Calculated properties

CrPt4Ga2 [Ibam]; r²SCAN; energy relative to competing phases: 107 meV per atom; density of states at the Fermi level: 0.31 per eV per atom